{"compound": "aqueous [Ni(NH3)6]³⁺", "system": "octahedral, doublet", "method": "B3LYP-D4/C-PCM with 12 explicit outer waters", "mean Ni–N(ammine) distance [angstrom]": 2.034, "number of solute–outer water hydrogen bonds with the solute as donor": 8, "number of H-bonds accepted by the solute from the outer waters": 0.00}